DFT-r2SCAN gives interstitial O at an asymmetric Σ33 GB in bcc Mo, 33.6° (-2 -13 5)/(-3 -3 2) (site no. 3 of 90 in order of increasing energy from a machine-learning potential, 0.72 solutes per nm²) a minimum O-Mo distance of 2.02 Å, an oxygen solute charge by Bader partitioning of -1.24 e and a Voronoi volume of the O solute of 11.9 Å^3.